DFT results

When the (010) surface of CsAlSe2 (space group C2/c) is calculated with DFT (r2SCAN), the E_vac − E_VBM is 4.63 eV.